First-principles data

Q: What does r²SCAN give for tetragonal LaAu₂Ge₂ (I4/mmm, #139) (no spin)?
A: The shear modulus μ is 37 GPa and the Young's modulus (Y) is 99 GPa.

Task: estimate the r²SCAN result for CaLuRh2In2 (P21/m).
Answer: shear modulus μ 29 GPa and Young's modulus (Y) 78 GPa